DFT results

Within r²SCAN, Te (0 0 1) (Pm-3m) (16.0 Å thick film) is found to have an average DOS within approximately ±0.2 eV of the Fermi level of 0.591 states/eV per atom.

CsCl-type ScRu was studied in DFT-LDA, where its average DOS within approximately ±0.2 eV of the Fermi level equals 0.977 states/eV per atom and its avg. Fermi velocity vF equals 4.945 10⁵ m/s.

Within DFT-LDA, hexagonal MoP (11-20) (9.6 Å thick film) is found to have an average DOS within approximately ±0.2 eV of the Fermi level of 0.916 states/eV per atom.

A nanosheet of Mn2SbPSe6 (R3) (1L) was studied in r²SCAN+rVV10, where its average DOS within approximately ±0.2 eV of the Fermi level equals 0.250 states/eV per atom, its spin polarization near EF equals 99.44 % and its max. atomic spin moment ms equals 3.977 μ_B.

hexagonal close-packed Lu was studied in GGA-PBE, where its average DOS within approximately ±0.2 eV of the Fermi level equals 1.710 states/eV per atom and its avg. Fermi velocity vF equals 3.044 10⁵ m/s.

The (010) surface of ZrNbZn2 (Amm2) (7.9 Å film) was studied in optB88-vdW, where its average DOS within approximately ±0.2 eV of the Fermi level equals 1.146 states/eV per atom.

InGaTe2 (R-3m) was studied in PW91, where its average DOS within approximately ±0.2 eV of the Fermi level equals 0.451 states/eV per atom and its avg. Fermi velocity vF equals 8.041 10⁵ m/s.

Within r²SCAN, a nanosheet of VS2 (P-3m1) (1L) is found to have an average DOS within approximately ±0.2 eV of the Fermi level of 0.750 states/eV per atom.